First-principles data

crystal  space group  functional  remark  result
Mg₂Si₂PSb₃  C2, monoclinic  DFT-PBEsol  -  hole effective mass (harmonic mean over directions) 0.199 m₀; G_H 21.30 GPa; Young's modulus E in the Hill approximation 56.22 GPa; highest Γ-point phonon frequency of the simulation cell 434.5 cm⁻¹; ν_H 0.320; longitudinal acoustic velocity (polycrystalline average) 4.585 km/s
K₂BaMnBr₆  P-3m1, trigonal  SCAN+rVV10  doubtful  hole effective mass (harmonic mean over directions) 2.328 m₀